{"formula": "ordered In0.25Ga0.5Al0.25P", "sg": "P-4m2, No. 115", "xc": "r2SCAN meta-GGA", "cell volume per atom [A^3/atom]": 22}
{"formula": "TiNbC2", "sg": "P-6m2, No. 187", "xc": "HISS", "remark": "without LO-TO splitting", "highest phonon wavenumber at q = 0 (without LO–TO splitting) [1/cm]": 695}
{"formula": "ordered Sc0.25In0.5Al0.25N", "sg": "R3m, No. 160", "xc": "HSE06 hybrid DFT", "computed E_g [eV]": 2.9}
{"formula": "Fe6ZnSi", "sg": "P4/mmm, No. 123", "xc": "HSE06 hybrid DFT", "cell volume per atom [A^3/atom]": 12}
{"formula": "NaLi5Cl3Br3", "sg": "P1, No. 1", "xc": "DFT (PBEsol)", "static dielectric constant": 5}
{"formula": "2H-WS2", "case": "biaxially strained by -1% in the (0001) plane", "xc": "r2SCAN+D3(BJ)", "strain component in the direction normal to (0001) [%]": 0.376}
{"formula": "SrPbF4", "sg": "R-3m, No. 166", "xc": "PBEsol+D3", "cell volume per atom [A^3/atom]": 16}
{"formula": "TiTaMoRu3", "sg": "P3m1", "xc": "optB86b-vdW", "enthalpy of formation [eV per atom]": -0.2}
{"formula": "ordered Sr0.5Ca0.5AuAl", "sg": "P-3m1, No. 164", "xc": "r2SCAN meta-GGA", "ρ × λ parallel to the c axis [10⁻¹⁶ Ω m²]": 28.94}
{"formula": "Mn4RhAu3", "sg": "I4/mmm", "xc": "WC", "remark": "not the ground state", "total magnetic moment per atom [μB per atom]": 2.1}
{"formula": "ordered Mg0.5Zn0.5Hf0.5Ti0.5N2", "sg": "P2/m, No. 10", "xc": "N12", "elastic Debye temperature θ_D [K]": 614.2}
{"formula": "NaHf2N3", "sg": "P-3m1, No. 164", "xc": "r2SCAN meta-GGA", "cell volume per atom [A^3/atom]": 13}
{"formula": "MoTe3S8", "sg": "R-3m, No. 166", "xc": "rVV10", "remark": "doubtful: the cell and its end members may not have kept one structure", "ΔE_mix vs. R-3m TeS2 and R-3m MoS2 [meV per atom]": 35.84}
{"formula": "Ru2RhPt", "sg": "P2/m, No. 10", "xc": "SevenNet-l3i5 (machine-learned potential)", "compression modulus [GPa]": 272}
{"formula": "Ba3Sc4O9", "sg": "R-3, No. 148", "case": "+4.5% biaxial strain parallel to (11-20), zero out-of-plane strain", "xc": "DFT (PBEsol)", "computed E_g [eV]": 3.3}
{"formula": "Ag4Si", "sg": "I-42m", "xc": "DFT (PBEsol)", "enthalpy of formation [eV per atom]": 0.1}
{"formula": "Pd2Ga2Al", "sg": "P-3m1", "xc": "PET-OMat-S (machine-learned potential)", "remark": "without LO-TO splitting", "highest phonon wavenumber at q = 0 (without LO–TO splitting) [1/cm]": 282}
{"formula": "MoNi2Cu", "sg": "P4/mmm, No. 123", "xc": "r2SCAN meta-GGA", "density of states N(E) averaged over approximately E_F ± 0.2 eV [states/eV per atom]": 0.693, "isotropically averaged Drude plasma energy [eV]": 5.681, "ω_p (basal plane) [eV]": 5.829, "intraband plasma frequency ω_p (E ∥ c) [eV]": 5.373, "ρ × λ (directional average) [10⁻¹⁶ Ω m²]": 8.692, "in-plane ρ_0 × λ (⊥ c) [10⁻¹⁶ Ω m²]": 8.454}
{"formula": "Nb2W3", "sg": "R-3m, No. 166", "xc": "DFT-LDA", "density of states N(E) averaged over approximately E_F ± 0.2 eV [states/eV per atom]": 0.485}
{"formula": "Nb10FeCo", "sg": "I4/mmm, No. 139", "xc": "WC", "total magnetic moment per atom [μB per atom]": 0.1}
{"formula": "RbWF6", "sg": "R-3", "case": "on the lattice of RbCrF6", "xc": "r2SCAN meta-GGA", "⟨d_NN⟩ [Å]": 2.019, "average distance from the W site to its 6 nearest neighbors [Å]": 1.896}
{"formula": "AgGaTe2", "sg": "I-42d", "case": "-0.75% uniaxial strain along [110]", "xc": "MACE-MPA-0 (machine-learned potential)", "lowest zone-center optical phonon frequency (negative if imaginary) [1/cm]": 33.56}
{"formula": "TiSi4C5", "sg": "I-4, No. 82", "case": "biaxially strained by +3.6% in the (001) plane", "xc": "DFT (PBEsol)", "static dielectric constant": 15}
{"formula": "InSc3Ag2", "sg": "P4/mmm, No. 123", "xc": "PET-MAD-S 1.6 (machine-learned potential)", "cell volume per atom [A^3/atom]": 21}
{"formula": "ordered Sn0.25Si0.25Ge0.5", "sg": "P3m1, No. 156", "xc": "SG4", "cell volume per atom [A^3/atom]": 25}
{"formula": "As3AlN4", "sg": "R3m, No. 160", "xc": "MACE-MPA-0 (machine-learned potential)", "remark": "without LO-TO splitting", "highest phonon wavenumber at q = 0 (without LO–TO splitting) [1/cm]": 723}
{"formula": "LaAuGa6", "sg": "P4/mmm, No. 123", "case": "under 15 GPa", "xc": "r2SCAN meta-GGA", "lattice parameter a [Å]": 4.309, "c [Å]": 7.437, "density [g/cm3]": 9.071, "⟨d_NN⟩ [Å]": 2.536, "smallest first-neighbour distance of lanthanum [Å]": 3.212, "longest center-to-vertex distance in the La coordination polyhedron [Å]": 3.260}
{"formula": "TaNb4CN4", "sg": "P3m1, No. 156", "xc": "MACE-MPA-0 (machine-learned potential)", "compression modulus [GPa]": 357}
{"formula": "ordered MgSe0.6Te0.4", "sg": "Imm2, No. 44", "xc": "r2SCAN meta-GGA", "harmonic mean of the directional hole effective masses [mₑ]": 0.648}
{"formula": "ClF", "sg": "P21/c", "case": "at 3 GPa", "xc": "HSE06+D3", "computed E_g [eV]": 3.9}
{"formula": "BaTiS3", "sg": "P4mm, No. 99", "xc": "SOGGA", "remark": "doubtful", "enthalpy of formation [eV per atom]": -1.7}
{"formula": "YTi3", "sg": "P6_3/mmc, No. 194", "xc": "r2SCAN meta-GGA", "room-temperature resistivity [uOhm cm]": 67}